tetragonal Hf2Ge(100) surface in I4/mcm, t_film = 6.5 Å by r²SCAN → average nearest-neighbor distance ⟨dNN⟩ 2.723 Å, film thickness measured between the outermost atomic centers 4.932 Å, closest atom–atom distance 2.647 Å
W3Al8, (100) surface slab, ~13 Å thick ({320} of the parent tetragonal lattice), outermost Al replaced by Co by PBEsol → average nearest-neighbor distance ⟨dNN⟩ 2.580 Å, out-of-plane distance between the outermost atoms 12.36 Å, shortest interatomic distance between a substituted site and the remainder of the film 2.373 Å
tetragonal ordered Ba0.75Ca0.25(110) surface in P4/mmm, t_film = 16.9 Å by r²SCAN → average nearest-neighbor distance ⟨dNN⟩ 4.111 Å, film thickness measured between the outermost atomic centers 14.12 Å, closest atom–atom distance 3.966 Å
tetragonal PuPd2Si2(100) surface in I4/mmm, t_film = 8.1 Å by PBEsol (remark: not the ground state) → average nearest-neighbor distance ⟨dNN⟩ 2.508 Å, film thickness measured between the outermost atomic centers 6.211 Å, closest atom–atom distance 2.325 Å
WIr, (110) surface slab, thickness ≈ 8 Å, indexed as {100} in the underlying cubic cell, Ni substituted for the outermost Ir by PBEsol → average nearest-neighbor distance ⟨dNN⟩ 2.557 Å, out-of-plane distance between the outermost atoms 5.449 Å, shortest interatomic distance between a substituted site and the remainder of the film 2.547 Å
SrCaPtAu, (110) film, about 8 Å thick, with Cu for the outermost Au by PBEsol → average nearest-neighbor distance ⟨dNN⟩ 2.999 Å, out-of-plane distance between the outermost atoms 5.452 Å, shortest interatomic distance between a substituted site and the remainder of the film 2.922 Å
hexagonal Ti3Pd3Ge2Si(10-10) surface in P-62m, t_film = 11.3 Å by r²SCAN → average nearest-neighbor distance ⟨dNN⟩ 2.525 Å, film thickness measured between the outermost atomic centers 9.843 Å, closest atom–atom distance 2.407 Å
orthorhombic Sc6NiZn5(010) surface in Cmmm, t_film = 13.9 Å by r²SCAN → average nearest-neighbor distance ⟨dNN⟩ 2.744 Å, film thickness measured between the outermost atomic centers 11.69 Å, closest atom–atom distance 2.573 Å
rhombohedral ordered In0.75Al0.25P(11-20) surface in R-3m, t_film = 3.8 Å by r²SCAN → average nearest-neighbor distance ⟨dNN⟩ 2.440 Å, film thickness measured between the outermost atomic centers 2.207 Å, closest atom–atom distance 2.316 Å
orthorhombic PuPt(001) surface in Cmcm, t_film = 8.5 Å by PBEsol → average nearest-neighbor distance ⟨dNN⟩ 2.826 Å, film thickness measured between the outermost atomic centers 6.314 Å, closest atom–atom distance 2.804 Å
hexagonal KVSe2(11-20) surface in P63/mmc, t_film = 6.9 Å by r²SCAN → average nearest-neighbor distance ⟨dNN⟩ 2.610 Å, film thickness measured between the outermost atomic centers 7.183 Å, closest atom–atom distance 2.309 Å
tetragonal Al8Si(101) surface in I4/mmm, t_film = 10.8 Å by r²SCAN → average nearest-neighbor distance ⟨dNN⟩ 2.761 Å, film thickness measured between the outermost atomic centers 9.659 Å, closest atom–atom distance 2.727 Å